{"compound": "an isolated pair of neutral Ni and Os atoms", "system": "lowest electronic state found", "method": "scalar-relativistic r2SCAN", "energy gap between the two lowest electronic configurations found at 2 Å [eV]": 0.12}
{"compound": "isolated neutral Zn–Tl diatomic system", "system": "lowest electronic state found", "method": "scalar-relativistic r2SCAN", "energy gap between the two lowest electronic configurations found at 1.6 Å [eV]": 0.49, "energy gap between the two lowest electronic configurations found at 2.4 Å [eV]": 0.78, "energy gap between the two lowest electronic configurations found at 2.6 Å [eV]": 0.53}
{"compound": "isolated neutral Co–Hf diatomic system", "system": "lowest electronic state found", "method": "scalar-relativistic r2SCAN", "energy gap between the two lowest electronic configurations found at 1.5 Å [eV]": 0.43, "energy gap between the two lowest electronic configurations found at 1.6 Å [eV]": 0.61, "energy gap between the two lowest electronic configurations found at 1.8 Å [eV]": 0.78, "energy gap between the two lowest electronic configurations found at 2 Å [eV]": 0.53}
{"compound": "isolated neutral Li–Ta diatomic system", "system": "lowest electronic state found", "method": "scalar-relativistic r2SCAN", "energy gap between the two lowest electronic configurations found at 1.3 Å [eV]": 0.41, "energy gap between the two lowest electronic configurations found at 1.4 Å [eV]": 0.25, "energy gap between the two lowest electronic configurations found at 1.5 Å [eV]": 0.10, "energy gap between the two lowest electronic configurations found at 1.6 Å [eV]": 0.02, "energy gap between the two lowest electronic configurations found at 1.8 Å [eV]": 0.37, "energy gap between the two lowest electronic configurations found at 2 Å [eV]": 0.52}
{"compound": "an isolated pair of neutral Si and Mo atoms", "system": "lowest electronic state found", "method": "scalar-relativistic r2SCAN", "energy gap between the two lowest electronic configurations found at 0.2 Å [eV]": 0.16, "energy gap between the two lowest electronic configurations found at 0.25 Å [eV]": 0.19, "energy gap between the two lowest electronic configurations found at 0.3 Å [eV]": 0.16, "energy gap between the two lowest electronic configurations found at 0.35 Å [eV]": 0.05, "energy gap between the two lowest electronic configurations found at 0.4 Å [eV]": 0.08, "energy gap between the two lowest electronic configurations found at 1 Å [eV]": 0.62}
{"compound": "isolated neutral Nb–Pd diatomic system", "system": "lowest electronic state found", "method": "scalar-relativistic r2SCAN", "energy gap between the two lowest electronic configurations found at 0.3 Å [eV]": 0.62, "energy gap between the two lowest electronic configurations found at 0.4 Å [eV]": 0.12, "energy gap between the two lowest electronic configurations found at 0.45 Å [eV]": 0.33, "energy gap between the two lowest electronic configurations found at 0.6 Å [eV]": 0.37, "energy gap between the two lowest electronic configurations found at 0.7 Å [eV]": 0.39, "energy gap between the two lowest electronic configurations found at 0.8 Å [eV]": 0.56}
{"compound": "an isolated pair of neutral S and K atoms", "system": "lowest electronic state found", "method": "scalar-relativistic r2SCAN", "energy gap between the two lowest electronic configurations found at 0.15 Å [eV]": 0.99, "energy gap between the two lowest electronic configurations found at 0.2 Å [eV]": 0.85, "energy gap between the two lowest electronic configurations found at 0.25 Å [eV]": 1, "energy gap between the two lowest electronic configurations found at 0.3 Å [eV]": 0.90, "energy gap between the two lowest electronic configurations found at 0.35 Å [eV]": 0.23, "energy gap between the two lowest electronic configurations found at 0.4 Å [eV]": 0.29}
{"compound": "isolated neutral Se–Hf diatomic system", "system": "lowest electronic state found", "method": "scalar-relativistic r2SCAN", "energy gap between the two lowest electronic configurations found at 0.8 Å [eV]": 0.98, "energy gap between the two lowest electronic configurations found at 0.9 Å [eV]": 0.19, "energy gap between the two lowest electronic configurations found at 1 Å [eV]": 0.61, "energy gap between the two lowest electronic configurations found at 1.1 Å [eV]": 0.32, "energy gap between the two lowest electronic configurations found at 1.2 Å [eV]": 0.41, "energy gap between the two lowest electronic configurations found at 1.3 Å [eV]": 0.28}
{"compound": "isolated neutral Y–Te diatomic system", "system": "lowest electronic state found", "method": "scalar-relativistic r2SCAN", "energy gap between the two lowest electronic configurations found at 1.4 Å [eV]": 0.66, "energy gap between the two lowest electronic configurations found at 1.5 Å [eV]": 0.01, "energy gap between the two lowest electronic configurations found at 1.6 Å [eV]": 0.30, "energy gap between the two lowest electronic configurations found at 1.8 Å [eV]": 0.76, "energy gap between the two lowest electronic configurations found at 2.4 Å [eV]": 0.96}
{"compound": "isolated neutral Si–Ta diatomic system", "system": "lowest electronic state found", "method": "scalar-relativistic r2SCAN", "energy gap between the two lowest electronic configurations found at 0.25 Å [eV]": 0.64, "energy gap between the two lowest electronic configurations found at 0.4 Å [eV]": 0.27, "energy gap between the two lowest electronic configurations found at 0.5 Å [eV]": 0.29, "energy gap between the two lowest electronic configurations found at 0.6 Å [eV]": 0.94, "energy gap between the two lowest electronic configurations found at 0.8 Å [eV]": 0.57, "energy gap between the two lowest electronic configurations found at 1 Å [eV]": 0.28}
{"compound": "isolated neutral Sc–Pt diatomic system", "system": "lowest electronic state found", "method": "scalar-relativistic r2SCAN", "energy gap between the two lowest electronic configurations found at 1.2 Å [eV]": 0.52, "energy gap between the two lowest electronic configurations found at 1.3 Å [eV]": 0.19, "energy gap between the two lowest electronic configurations found at 1.4 Å [eV]": 0.13, "energy gap between the two lowest electronic configurations found at 1.5 Å [eV]": 0.43, "energy gap between the two lowest electronic configurations found at 1.6 Å [eV]": 0.71, "energy gap between the two lowest electronic configurations found at 2 Å [eV]": 0.92}
{"compound": "isolated neutral Cr–Zn diatomic system", "system": "lowest electronic state found", "method": "scalar-relativistic r2SCAN", "energy gap between the two lowest electronic configurations found at 0.25 Å [eV]": 0.24, "energy gap between the two lowest electronic configurations found at 0.3 Å [eV]": 0.75, "energy gap between the two lowest electronic configurations found at 0.45 Å [eV]": 0.81, "energy gap between the two lowest electronic configurations found at 0.5 Å [eV]": 0.04, "energy gap between the two lowest electronic configurations found at 0.6 Å [eV]": 0.42, "energy gap between the two lowest electronic configurations found at 1 Å [eV]": 0.19}
{"compound": "an isolated pair of neutral Os and Pb atoms", "system": "lowest electronic state found", "method": "scalar-relativistic r2SCAN", "energy gap between the two lowest electronic configurations found at 0.45 Å [eV]": 0.22, "energy gap between the two lowest electronic configurations found at 0.5 Å [eV]": 0.24, "energy gap between the two lowest electronic configurations found at 1.6 Å [eV]": 0.17, "energy gap between the two lowest electronic configurations found at 1.8 Å [eV]": 0.16, "energy gap between the two lowest electronic configurations found at 2 Å [eV]": 0.09, "energy gap between the two lowest electronic configurations found at 2.2 Å [eV]": 0.14}
{"compound": "isolated neutral He–Y diatomic system", "system": "lowest electronic state found", "method": "scalar-relativistic r2SCAN", "energy gap between the two lowest electronic configurations found at 2.2 Å [eV]": 0.30, "energy gap between the two lowest electronic configurations found at 2.4 Å [eV]": 0.24, "energy gap between the two lowest electronic configurations found at 2.6 Å [eV]": 0.19, "energy gap between the two lowest electronic configurations found at 2.8 Å [eV]": 0.15, "energy gap between the two lowest electronic configurations found at 3 Å [eV]": 0.11, "energy gap between the two lowest electronic configurations found at 3.25 Å [eV]": 0.06}
{"compound": "isolated neutral Be–Cu diatomic system", "system": "lowest electronic state found", "method": "scalar-relativistic r2SCAN", "energy gap between the two lowest electronic configurations found at 0.4 Å [eV]": 0.32, "energy gap between the two lowest electronic configurations found at 0.45 Å [eV]": 0.34, "energy gap between the two lowest electronic configurations found at 0.5 Å [eV]": 0.33, "energy gap between the two lowest electronic configurations found at 0.6 Å [eV]": 0.06, "energy gap between the two lowest electronic configurations found at 0.7 Å [eV]": 0.73, "energy gap between the two lowest electronic configurations found at 0.8 Å [eV]": 0.22}
{"compound": "isolated neutral V–I diatomic system", "system": "lowest electronic state found", "method": "scalar-relativistic r2SCAN", "energy gap between the two lowest electronic configurations found at 1.3 Å [eV]": 0.30, "energy gap between the two lowest electronic configurations found at 1.4 Å [eV]": 0.22, "energy gap between the two lowest electronic configurations found at 1.5 Å [eV]": 0.35, "energy gap between the two lowest electronic configurations found at 1.6 Å [eV]": 0.35, "energy gap between the two lowest electronic configurations found at 1.8 Å [eV]": 0.22, "energy gap between the two lowest electronic configurations found at 2 Å [eV]": 0.09}
{"compound": "isolated neutral Y–Rh diatomic system", "system": "lowest electronic state found", "method": "scalar-relativistic r2SCAN", "energy gap between the two lowest electronic configurations found at 0.7 Å [eV]": 0.20, "energy gap between the two lowest electronic configurations found at 0.8 Å [eV]": 0.49, "energy gap between the two lowest electronic configurations found at 0.9 Å [eV]": 0.99, "energy gap between the two lowest electronic configurations found at 1.1 Å [eV]": 0.95, "energy gap between the two lowest electronic configurations found at 1.2 Å [eV]": 0.88, "energy gap between the two lowest electronic configurations found at 1.3 Å [eV]": 0.78}
{"compound": "isolated neutral Ge–Os diatomic system", "system": "lowest electronic state found", "method": "scalar-relativistic r2SCAN", "energy gap between the two lowest electronic configurations found at 0.35 Å [eV]": 0.28, "energy gap between the two lowest electronic configurations found at 0.4 Å [eV]": 0.04, "energy gap between the two lowest electronic configurations found at 0.45 Å [eV]": 0.13, "energy gap between the two lowest electronic configurations found at 0.5 Å [eV]": 0.80, "energy gap between the two lowest electronic configurations found at 1.2 Å [eV]": 0.62, "energy gap between the two lowest electronic configurations found at 1.3 Å [eV]": 0.02}
{"compound": "an isolated pair of neutral Al and Kr atoms", "system": "lowest electronic state found", "method": "scalar-relativistic r2SCAN", "energy gap between the two lowest electronic configurations found at 0.25 Å [eV]": 0.24, "energy gap between the two lowest electronic configurations found at 0.3 Å [eV]": 0.59, "energy gap between the two lowest electronic configurations found at 0.35 Å [eV]": 0.37, "energy gap between the two lowest electronic configurations found at 0.4 Å [eV]": 0.84, "energy gap between the two lowest electronic configurations found at 0.45 Å [eV]": 0.34, "energy gap between the two lowest electronic configurations found at 0.5 Å [eV]": 0.21}
{"compound": "isolated neutral K–Ta diatomic system", "system": "lowest electronic state found", "method": "scalar-relativistic r2SCAN", "energy gap between the two lowest electronic configurations found at 0.9 Å [eV]": 0.55, "energy gap between the two lowest electronic configurations found at 1 Å [eV]": 0.37, "energy gap between the two lowest electronic configurations found at 1.1 Å [eV]": 0.02, "energy gap between the two lowest electronic configurations found at 1.2 Å [eV]": 0.28, "energy gap between the two lowest electronic configurations found at 1.3 Å [eV]": 0.82, "energy gap between the two lowest electronic configurations found at 1.4 Å [eV]": 0.91}
{"compound": "isolated neutral Ca–Cs diatomic system", "system": "lowest electronic state found", "method": "scalar-relativistic r2SCAN", "energy gap between the two lowest electronic configurations found at 2.2 Å [eV]": 0.51, "energy gap between the two lowest electronic configurations found at 2.4 Å [eV]": 0.48, "energy gap between the two lowest electronic configurations found at 2.6 Å [eV]": 0.42, "energy gap between the two lowest electronic configurations found at 2.8 Å [eV]": 0.46, "energy gap between the two lowest electronic configurations found at 3 Å [eV]": 0.52, "energy gap between the two lowest electronic configurations found at 3.25 Å [eV]": 0.41}
{"compound": "an isolated pair of neutral Cl and W atoms", "system": "lowest electronic state found", "method": "scalar-relativistic r2SCAN", "energy gap between the two lowest electronic configurations found at 0.9 Å [eV]": 0.61, "energy gap between the two lowest electronic configurations found at 1 Å [eV]": 0.11, "energy gap between the two lowest electronic configurations found at 1.1 Å [eV]": 0.47, "energy gap between the two lowest electronic configurations found at 1.2 Å [eV]": 0.85, "energy gap between the two lowest electronic configurations found at 1.3 Å [eV]": 0.41, "energy gap between the two lowest electronic configurations found at 1.4 Å [eV]": 0.03}
{"compound": "an isolated pair of neutral Mn and Ta atoms", "system": "lowest electronic state found", "method": "scalar-relativistic r2SCAN", "energy gap between the two lowest electronic configurations found at 0.3 Å [eV]": 0.50, "energy gap between the two lowest electronic configurations found at 0.4 Å [eV]": 0.19, "energy gap between the two lowest electronic configurations found at 0.45 Å [eV]": 0.13, "energy gap between the two lowest electronic configurations found at 0.5 Å [eV]": 0.02, "energy gap between the two lowest electronic configurations found at 0.6 Å [eV]": 0.17, "energy gap between the two lowest electronic configurations found at 0.7 Å [eV]": 0.06}
{"compound": "isolated neutral Ba–Au diatomic system", "system": "lowest electronic state found", "method": "scalar-relativistic r2SCAN", "energy gap between the two lowest electronic configurations found at 1.6 Å [eV]": 0.40, "energy gap between the two lowest electronic configurations found at 1.8 Å [eV]": 0.10, "energy gap between the two lowest electronic configurations found at 2 Å [eV]": 0.20, "energy gap between the two lowest electronic configurations found at 2.2 Å [eV]": 0.48, "energy gap between the two lowest electronic configurations found at 2.4 Å [eV]": 0.70}